DFT results

crystal  space group  method  remark  result
Mn3Fe6Co4Ni2  P-1, triclinic  PBEsol  doubtful  density 9.169 g/cm³; mean distance to the nearest neighbour 2.428 Å; lattice constant a 4.222 Å; lattice constant b 4.225 Å; lattice constant c 10.09 Å; mean distance from Co to its 12 nearest neighbours 2.447 Å
BaSrH2Br4  Pm, monoclinic  r2SCAN  -  density 3.985 g/cm³; mean distance to the nearest neighbour 2.478 Å; lattice constant a 5.989 Å; lattice constant b 4.862 Å; lattice constant c 8.243 Å; β of the conventional cell 108.4 °
Pd6CuAg3Sb2  Cm, monoclinic  PBEsol  -  density 11.11 g/cm³; mean distance to the nearest neighbour 2.717 Å; lattice constant a 8.281 Å; lattice constant b 7.591 Å; lattice constant c 6.374 Å; β of the conventional cell 108.8 °
HfAg8  I4/mmm, tetragonal  r2SCAN  -  density 10.85 g/cm³; mean distance to the nearest neighbour 2.905 Å; lattice constant a 8.899 Å; lattice constant c 4.026 Å; mean distance from Ag to its 12 nearest neighbours 2.927 Å
Hf8Zr3TiN4  C2/m, monoclinic  r2SCAN  -  density 10.86 g/cm³; mean distance to the nearest neighbour 2.207 Å; lattice constant a 10.71 Å; lattice constant b 9.507 Å; lattice constant c 5.528 Å; β of the conventional cell 101.1 °
Sn3Ge5S2Se4Te2  I4mm, tetragonal  PBEsol  -  density 5.753 g/cm³; mean distance to the nearest neighbour 2.669 Å; lattice constant a 5.761 Å; lattice constant c 23.56 Å; mean distance from Sn to its 5 nearest neighbours 2.885 Å; mean distance from Ge to its 5 nearest neighbours 2.827 Å
Li2IrI3Br3  P1, triclinic  r2SCAN+D3(BJ)  -  density 5.454 g/cm³; mean distance to the nearest neighbour 2.577 Å; lattice constant a 6.289 Å; lattice constant b 6.704 Å; lattice constant c 6.842 Å; mean distance from Br to its 3 nearest neighbours 2.608 Å
RbCdSbBr6  P312, trigonal  r2SCAN  -  density 3.864 g/cm³; mean distance to the nearest neighbour 2.868 Å; lattice constant a 7.241 Å; lattice constant c 7.563 Å; mean distance from Br to its 2 nearest neighbours 2.807 Å
CoPt2Si3  P2_1/m, monoclinic  r2SCAN  -  density 11.05 g/cm³; mean distance to the nearest neighbour 2.368 Å; lattice constant a 5.887 Å; lattice constant b 3.342 Å; lattice constant c 8.160 Å; β of the conventional cell 92.75 °
YLu7N4Bi4  I-42m, tetragonal  r2SCAN  -  density 10.34 g/cm³; mean distance to the nearest neighbour 2.452 Å; lattice constant a 6.305 Å; lattice constant c 17.83 Å; mean distance from Y to its nearest neighbour 2.356 Å; mean distance from Lu to its nearest neighbour 2.231 Å
LiMgWPd9  I4/mmm, tetragonal  r2SCAN  -  density 10.93 g/cm³; mean distance to the nearest neighbour 2.715 Å; lattice constant a 5.511 Å; lattice constant c 23.47 Å; mean distance from Mg to its 12 nearest neighbours 2.778 Å; mean distance from Li to its 12 nearest neighbours 2.781 Å
HgAlGa3Sb4Te  Pm  r2SCAN  -  density 5.792 g/cm³; mean distance to the nearest neighbour 2.660 Å; lattice constant a 7.584 Å; lattice constant b 4.399 Å; lattice constant c 18.24 Å; β of the conventional cell 97.84 °
V2SeS3H2  Pm, monoclinic  r2SCAN+D3(BJ)  -  density 4.280 g/cm³; mean distance to the nearest neighbour 2.106 Å; lattice constant a 5.456 Å; lattice constant b 3.152 Å; lattice constant c 6.550 Å; β of the conventional cell 106.0 °
HfSb3  Cmcm, orthorhombic  r2SCAN  -  density 9.132 g/cm³; mean distance to the nearest neighbour 2.904 Å; lattice constant a 3.960 Å; lattice constant b 10.45 Å; lattice constant c 9.558 Å; mean distance from Sb to its 3 nearest neighbours 2.981 Å
Ti2MoCo2IrSi3  Pm, monoclinic  r2SCAN  -  density 8.183 g/cm³; mean distance to the nearest neighbour 2.394 Å; lattice constant a 6.038 Å; lattice constant b 3.688 Å; lattice constant c 6.098 Å; β of the conventional cell 118.9 °
SnAg2InBi  P3m1  r2SCAN  -  density 8.572 g/cm³; mean distance to the nearest neighbour 2.868 Å; lattice constant a 4.652 Å; lattice constant c 13.61 Å; mean distance from Ag to its 5 nearest neighbours 2.852 Å